Simulation summary

compound, system, theory, remark, result
"hydroxylated rutile SnO2(110), with 4.7 terminal OH and 4.7 bridging OH per nm²", "reaction O-InMe(dmp)* + H2O → O-In(OH)(dmp)* + CH4 (co-reactant's ligand exchange; following O-H* + InMe2(dmp) → O-InMe(dmp)* + CH4; the grafted In is bonded to two OH of the surface; dmp = 3-dimethylaminopropyl), 1.29 nm² cell", r2SCAN+rVV10, sensitive to the slab's thickness, H-C distance at the transition state (a bond that the reaction forms) 1.39 Å; In-O distance at the transition state (a bond that the reaction forms) 2.26 Å; O-H distance at the transition state (a bond that the reaction breaks) 1.24 Å; In-C distance at the transition state (a bond that the reaction breaks) 2.51 Å; lower bound on the transition state's imaginary frequency 1230 cm-1
pristine Cu(111) surface, "reaction Et* + H* → C2H6 (ligand's removal by adsorbed hydrogen; following C2H6 → Et* + H*), slab model with a 0.88 nm² lateral cell", r2SCAN+rVV10, -, "H-C distance at the transition state (a bond that the reaction forms) 1.77 Å; H-Cu distance at the transition state (a bond that the reaction breaks, shortest of 3) 1.82 Å; H-Cu distance at the transition state (a bond that the reaction breaks, longest of 3) 3.19 Å; C-Cu distance at the transition state (a bond that the reaction breaks, shortest of 3) 2.15 Å; C-Cu distance at the transition state (a bond that the reaction breaks, longest of 3) 3.57 Å; lower bound on the transition state's imaginary frequency 807 cm-1"